MgAu2O4 (I41/amd) | DFT-r2SCAN | volume 14.5 Å³/atom
NaW2O4I4Cl (Cc) | r²SCAN+rVV10 | volume 24.8 Å³/atom
LuCu6Ta7O22 (C2) | r²SCAN+U | share of the heat-carrying phonons' scattering that is by four-phonon collisions at 300 K by the Boltzmann equation in r2SCAN+U 12.2 %
HgGeS (Cmc21, #36) | DFT-HSE06 | calculated band gap 0.84 eV